Computed values

BInPSb (space group R3m); r2SCAN meta-GGA; theoretical bandgap energy: 0.71 eV
BaO₆SrTi₂ (space group I4mm), (001)-plane biaxial strain: -1.2%; GGA-PBEsol; electron effective mass m*: 0.57 m_0